DFT results

[SevenNet-0 (machine-learned potential)] Na2ClF (P4/mmm), (110) face, 8.0 Å thick film: E_surf = 0.08 J/m2
[PBE+D3(BJ)] MoTaS2Se2 (P3m1), Cl-for-S substitution (next to 3 Mo), 25% Cl-doped, under -1.5% (0001) epitaxial strain (remark: doubtful): c lattice constant = 12.44 Å